{"compound": "α-cristobalite SiO2(101) with 4.9 single silanols per nm²", "system": "O atom (in a molecule with no bond to the surface; bonded to C and Ni; one of 4 alike) of intact adsorbed Ni(acac)2, coverage 0.61 per nm²", "method": "r2SCAN on r2SCAN+rVV10 geometries", "ground-state partial charge on O from Bader analysis [e]": -1.12, "QTAIM charge of O in the presence of the core hole, including the hole's charge [e]": -0.70, "Bader electrons gained by the adsorbate upon core-hole creation (overestimates the charge transfer)": 0.07, "initial-state O 1s CLS range over like atoms (max − min) [eV]": 0.09}
{"compound": "clean monoclinic ZrO2(-111) surface", "system": "surface O atom (bonded to 2 Zr, and to Ga of the adsorbate; level with the adsorbate-free surface's top heavy atom) beside intact adsorbed GaEt3, at a coverage of 0.75/nm²", "method": "r2SCAN on r2SCAN+rVV10 geometries", "ground-state partial charge on O from Bader analysis [e]": -1.28, "QTAIM charge of O in the presence of the core hole, including the hole's charge [e]": -0.80}
{"compound": "hydroxylated (0001) surface of hexagonal La2O3 with 10.0 OH groups per nm²", "system": "surface O atom (bonded to 2 La, and to Zr of the adsorbate; 0.3 Å below the adsorbate-free surface's top heavy atom) beside the adsorbed product of the step O-H* + Zr(NMe2)4 → O-Zr(NMe2)3* + HNMe2, at a coverage of 0.83/nm²", "method": "r2SCAN on r2SCAN+rVV10 geometries", "remark": "one of several forms of this termination; the surface is metastable, as it has a lower form; the product may have lower forms", "ground-state partial charge on O from Bader analysis [e]": -1.31}
{"compound": "monoclinic HfO2", "space_group": "P21/c", "system": "S on O's site next to Sc on Hf's site, charge +1, on the O site with 3 Hf at 2.04 to 2.14 Å", "method": "r2SCAN", "net atomic charge from Bader analysis for one O atom 4.5 Å from the center of the defect [e]": -1.34, "net atomic charge from Bader analysis for one O atom 4.8 Å from the center of the defect [e]": -1.33, "net atomic charge from Bader analysis for one O atom 4.9 Å from the center of the defect [e]": -1.34, "net atomic charge from Bader analysis for one Hf atom 5.4 Å from the center of the defect [e]": 2.66}
{"compound": "α-alumina", "space_group": "No. 167", "system": "Zr_Al-Zn_Al associate, charge 0, atom: O with 2 Al at 1.84 Å, 1 Zr at 2.07 Å and 1 Zn at 2.30 Å, 2.1 Å from the defect", "method": "r2SCAN", "ground-state q_Bader(O) [e]": -1.53, "Bader charge difference Δq of O (defective minus pristine crystal) [e]": 0.15}
{"compound": "fluorinated ZnO(10-10) surface of wurtzite, 11.9 F per nm²", "system": "O atom (bonded to H and C, and to Zn of the surface; donating an H bond to O) of intact adsorbed MeOH, at a coverage of 0.75/nm²", "method": "r2SCAN on r2SCAN+rVV10 geometries", "remark": "the surface is metastable, as it has a lower form", "ground-state partial charge on O from Bader analysis [e]": -1.23, "QTAIM charge of O in the presence of the core hole, including the hole's charge [e]": -0.75, "Bader electrons gained by the adsorbate upon core-hole creation (overestimates the charge transfer)": 0.22}